Computed values

NiBe (space group Pm-3m) was studied in DFT-PBEsol, where its volume per atom equals 8.6 Å³ per atom.